First-principles data

Compound; Case; Functional; Remark; Result
an isolated pair of neutral I and Hg atoms; lowest electronic state found, relative to the separate atoms; scalar-relativistic CCSD(T); not checked against measurements; "interaction energy at a separation of 0.45 Å 6328.2 eV; interaction energy at a separation of 0.5 Å 4598.3 eV; interaction energy at a separation of 0.6 Å 2592.8 eV; interaction energy at a separation of 0.7 Å 1509.9 eV; interaction energy at a separation of 0.8 Å 916.3 eV; interaction energy at a separation of 0.9 Å 578.2 eV"
an isolated pair of neutral H and Ne atoms; lowest electronic state found, relative to the separate atoms; scalar-relativistic PBE0; not checked against measurements; "interaction energy at a separation of 2 Å 0.154 eV; interaction energy at a separation of 2.2 Å 0.077 eV; interaction energy at a separation of 2.4 Å 0.037 eV"